Simulation summary

Crystal	Space group	Method	Result
Li3CuHf2Se6	C2/m	r²SCAN	conduction-band density-of-states effective mass 0.97 m_0; Nc at room temperature 2.4e+19 per cm³; energy offset of the second conduction band from the first 0.46 eV; hole effective mass mp* 0.62 m_0; hole DOS mass mdh 0.60 m_0; VB effective density of states at room temperature 1.2e+19 per cm³
C11H16ClN3O6S2	P-1	r2SCAN+rVV10	electron effective mass along [100] 16 m_0; conduction-band effective mass 2° off the ac-plane normal 46 m_0
Ba2Pd4As3P	P-4m2	r²SCAN	formation energy per atom -0.8 eV per atom
PdAu2Te6	P-31m	r2SCAN+rVV10	Pd-4d N(EF) per eV per Pd atom 0.40; Au-5d N(EF) per eV per Au atom 0.18; Te-5s N(EF) per eV per Te atom 0.029; Te-5p N(EF) per eV per Te atom 0.56
Zr2TiPd3	Cmmm	r²SCAN	mean Zr Bader volume 15.3 Å3; mean Ti Bader volume 9.9 Å3; mean Pd Bader volume 21.9 Å3
C12H15N3O	P-1	r2SCAN+rVV10	single-crystal elastic constant C11 20.3 GPa; single-crystal elastic constant C12 5.9 GPa; single-crystal elastic constant C13 7.4 GPa; single-crystal elastic constant C22 22.5 GPa; single-crystal elastic constant C23 11.3 GPa; single-crystal elastic constant C33 18.7 GPa
Ni3RuAl4	P4/mmm	r²SCAN	interband ε2 averaged over 800–2500 nm 27
SrPdCu2Ga4	R-3m	r²SCAN	interband part of Im ε(ω) at a photon energy of 0.5 eV 45; interband part of Im ε(ω) at a photon energy of 0.75 eV 28; interband part of Im ε(ω) at a photon energy of 1 eV 24; interband part of Im ε(ω) at a photon energy of 1.25 eV 24; interband part of Im ε(ω) at a photon energy of 1.5 eV 15; interband part of Im ε(ω) at a photon energy of 2 eV 12
La2Tc2Cl	P63/mmc	r2SCAN+rVV10	number of 5d electrons per lanthanum atom in filled states 2.0; DOS-weighted average of E − EF over occupied La 5d states -2.24 eV; number of 4f electrons per lanthanum atom in filled states 0.2; DOS-weighted average of E − EF over occupied La 4f states -2.09 eV; number of 4d electrons per technetium atom in filled states 6.1; DOS-weighted average of E − EF over occupied Tc 4d states -2.66 eV
Na7H5O	Cmcm	r²SCAN	average net Bader charge per Na atom 0.82 e; average net Bader charge per O atom -1.64 e; average net Bader charge per H atom -0.82 e
La3RhPd2Sn3	P-62m	r²SCAN	single-crystal elastic constant C11 140 GPa; single-crystal elastic constant C12 55.3 GPa; single-crystal elastic constant C13 73.2 GPa; single-crystal elastic constant C33 151 GPa; single-crystal elastic constant C44 47.0 GPa
C16H16Au2Cl4CuN10	C2/m	r2SCAN+rVV10	average net Bader charge per Cu atom 1.25 e; average net Bader charge per Au atom 0.84 e; average net Bader charge per C atom 0.63 e; average net Bader charge per N atom -1.34 e; average net Bader charge per H atom 0.12 e; average net Bader charge per Cl atom -0.38 e